DFT results

Task: estimate the PBEsol result for the band of the skeletal bend at CH bonded to two C and Ir (mixed with the antisymmetric Ir-C stretch of CH bonded to two C and Ir; skeletal bend at Ir bonded to four C and O; the 4th highest in wavenumber of 4 such; one mode per cell) at the reacting site after the step O-H* + Ir(MeCp)(chd) → O-Ir(chd)* + MeCpH (chd = 1,3-cyclohexadiene) on SiO2(101) (α-cristobalite, 4.9 single silanols/nm²) (1.6 nm² cell) (remark: not checked against measurements; the product may have lower forms; rough, from few k-points).
Answer: infrared intensity (per cell, summed over both in-plane directions) 3.9 km/mol